DFT results

[r2SCAN] Ni-Rh-Ir compound Ni₃Rh₂Ir₂ (space group C2/m): mean Bader basin volume (Ni) = 10.1 Å³, mean Bader basin volume (Rh) = 13.7 Å³, mean Bader basin volume (Ir) = 15.3 Å³
[r2SCAN+rVV10] Pb₂EuI₆ (lead europium iodide) (space group R-3m): mean Bader basin volume (Pb) = 26.9 Å³, mean Bader basin volume (Eu) = 21.9 Å³, mean Bader basin volume (I) = 50.9 Å³
[r2SCAN+U+rVV10] RbNaFe₂Cl₆ (rubidium sodium iron chloride) (space group C2/c): mean Bader basin volume (Rb) = 27.0 Å³, mean Bader basin volume (Na) = 9.2 Å³, mean Bader basin volume (Fe) = 13.7 Å³, mean Bader basin volume (Cl) = 33.9 Å³
[r2SCAN+rVV10] KIBr (space group C2/m): mean Bader basin volume (K) = 21.8 Å³, mean Bader basin volume (I) = 49.7 Å³, mean Bader basin volume (Br) = 42.6 Å³
[r2SCAN+rVV10] LaSbTe (space group Pnma): mean Bader basin volume (La) = 22.6 Å³, mean Bader basin volume (Sb) = 32.3 Å³, mean Bader basin volume (Te) = 38.9 Å³
[r2SCAN] Cs₂Cr₂O₇ (cesium chromium oxide) (space group C2/c): mean Bader basin volume (Cs) = 35.7 Å³, mean Bader basin volume (Cr) = 7.5 Å³, mean Bader basin volume (O) = 19.1 Å³
[r2SCAN] Ba2Zn17 (space group R-3m): mean Bader basin volume (Ba) = 24.9 Å³, mean Bader basin volume (Zn) = 16.6 Å³
[r2SCAN] Am(CN2)Cl (space group P21/m): mean Bader basin volume (Am) = 18.2 Å³, mean Bader basin volume (C) = 5.4 Å³, mean Bader basin volume (N) = 14.0 Å³, mean Bader basin volume (Cl) = 23.7 Å³
[r2SCAN] Y₃Rh₅Si₂ (yttrium rhodium silicide) (space group P4/mbm): mean Bader basin volume (Y) = 14.5 Å³, mean Bader basin volume (Rh) = 21.7 Å³, mean Bader basin volume (Si) = 11.2 Å³
[r2SCAN] Al₅S₈ (aluminum sulfide) (space group F-43m): mean Bader basin volume (Al) = 4.7 Å³, mean Bader basin volume (S) = 27.3 Å³
[r2SCAN] MoCu5 (space group P4/mmm): mean Bader basin volume (Mo) = 14.5 Å³, mean Bader basin volume (Cu) = 11.7 Å³
[r2SCAN] K₂TaF₇ (potassium tantalum fluoride) (space group Pnma): mean Bader basin volume (K) = 19.2 Å³, mean Bader basin volume (Ta) = 8.6 Å³, mean Bader basin volume (F) = 15.3 Å³